Calculated properties

formula & functional & remark & result \\
\hline
Ge(111)/GdSi$_{2}$ interface & DFT-r2SCAN & - & interface energy E$_{int}$ -0.244 J m-2 \\
I4/mmm Ba2HfS4(110) on P42/mnm GeO2(110) & r2SCAN+rVV10 & - & ideal work of separation 1.22 J m-2; shortest interatomic distance across the interface 2.10 Å; interface dipole -1.35 eV \\
Cu$_{6}$Sn$_{5}$(001)/Dy(10$\bar{1}$0) & r2SCAN+rVV10 & - & ideal work of separation 2.79 J m-2; shortest interatomic distance across the interface 2.65 Å; work function difference (Cu$_{6}$Sn$_{5}$ minus Dy) 0.970 eV \\
Fm-3m ZrO2(110) on F-43m InAs(110) & r2SCAN+rVV10 with HSE06 band edges & - & hole barrier from ZrO$_{2}$ into InAs -2.87 eV; electron barrier from InAs into ZrO$_{2}$ 1.83 eV \\
WTeSe on MoTeS & HSE06 with r2SCAN's spin-orbit shift & - & theoretical band gap of MoTeS 1.49 eV; theoretical band gap of WTeSe 1.49 eV \\
PrB$_{6}$(111)/NaO(0001) contact & r2SCAN+rVV10 with HSE06 band edges & this method failed a lab check: a barrier's change between two metals on one substrate; 4f levels left out & φ$_{Bn}$ 1.46 eV; φ$_{Bp}$ 2.51 eV \\
TiSi$_{2}$(021) [Cmcm]/GaP(110) & r2SCAN+rVV10 & this method failed a lab check: work of separation & ideal work of separation 1.35 J m-2 \\
Fm-3m CaTe(100) on P21/c TaON(11-1) & r2SCAN+rVV10 & - & ideal work of separation 0.659 J m-2; shortest interatomic distance across the interface 2.27 Å; interface dipole -0.689 eV \\
R-3m Bi4Se3(0001) on R-3c AlF3(0001) & r2SCAN+rVV10 with HSE06 band edges & this method failed a lab check: a barrier's change between two metals on one substrate & φ$_{Bn}$ 0.855 eV; φ$_{Bp}$ 9.89 eV \\
V$_{6}$C$_{5}$(10$\bar{1}$2)/BeS(110) contact & r2SCAN+rVV10 with HSE06 band edges & this method failed a lab check: a barrier's change between two metals on one substrate & φ$_{Bn}$ 1.49 eV; φ$_{Bp}$ 2.59 eV \\
I41/a SrMoO4(101) on Pnma SrCaSn(101) & r2SCAN+rVV10 with HSE06 band edges & - & hole barrier from SrMoO$_{4}$ into SrCaSn -4.83 eV; electron barrier from SrCaSn into SrMoO$_{4}$ -0.264 eV \\
Fm-3m Ag(110) on Cmcm KCuO2(010) & r2SCAN+rVV10 & - & shortest interatomic distance across the interface 2.21 Å; interface dipole 2.19 eV \\